Computed values

| Crystal | Case | Method | Remark | Result |
|---|---|---|---|---|
| GaF3(01-12) at its fivefold site | top Ga atom (originally bonded to 5 F) carrying 2 py (py = pyridine), 2.01 nm² supercell | r2SCAN+rVV10 | a state may be metastable | atomic charge of Ga from Bader analysis 2.11 e; Q_Bader(ligands, total) 0.37 e; Δz of the Ga atom (positive outward) 1.28 Å; shortest bond length between the Ga atom and the surface 1.88 Å; number of bonds still linking the Ga atom to the surface 4 |
| clean AlN(11-20) | neutral Ga atom on Al's site, 1.07 nm² cell | r2SCAN+rVV10 | charges from the smooth valence density | Bader charge of the Ga atom (in the top atomic layer) 1.51 e; Bader charge of the Ga atom (in the second atomic layer) 1.60 e; Bader charge of the Ga atom (in the third atomic layer) 1.59 e; Bader charge of the Ga atom (in the fourth atomic layer) 1.60 e; Bader charge of the Ga atom (in the fifth atomic layer) 1.60 e |
| F-terminated β-Ga2O3(010) (11.6 F/nm²) | top Ga atom (originally bonded to 3 F and 2 O) carrying 1 Me2amd (the surface has 1 F fewer; Me2amd = N,N'-dimethylacetamidinate), 1.37 nm² supercell | r2SCAN+rVV10 | the surface is metastable, as it has a lower form | atomic charge of Ga from Bader analysis 2.05 e; Q_Bader(ligands, total) -0.36 e; Δz of the Ga atom (positive outward) 0.20 Å; shortest bond length between the Ga atom and the surface 1.88 Å; number of bonds still linking the Ga atom to the surface 5 |